DFT results

- MgBe3P2N6 [P1]: sX-LDA theoretical electronic band gap 5.91 eV
- CrCuTe$_{4}$ [P2/m, No. 10], biaxial ε$_{∥}$ = -3%, (100) plane: DFT (r2SCAN) cell volume per atom 25.9 A^3/atom
- Zr4Se7S [Cm]: r²SCAN+rVV10 a 25.79 angstrom, b 3.777 angstrom, unit-cell parameter c 6.538 angstrom, density 5.118 g/cc, average nearest-neighbour interatomic distance 2.658 angstrom, β (conventional cell) 104.6 deg
- Y2Se2Te [Immm]: DFT (r2SCAN) E$_{form}$ -2.04 eV per atom
- Mg$_{4}$ZnCu$_{3}$ [P4/mmm, No. 123]: DFT-PBEsol E$_{form}$ -0.06 eV per atom
- SrMgSb [I4/mmm]: DFT (r2SCAN) a 4.609 angstrom, unit-cell parameter c 16.79 angstrom, density 4.351 g/cc, average nearest-neighbour interatomic distance 3.193 angstrom, d$_{min}$(Sb–first shell) 3.122 angstrom, first-shell Sb bond distance (max.) 3.474 angstrom
- KTlH2Cl4 [I422]: DFT-PBEsol cell volume per atom 23.4 A^3/atom
- Mg$_{3}$ZnO$_{4}$ [P$\bar{4}$3m, No. 215], at p = 8 GPa: DD-r²SCANH theoretical minimum direct band gap 6.295 eV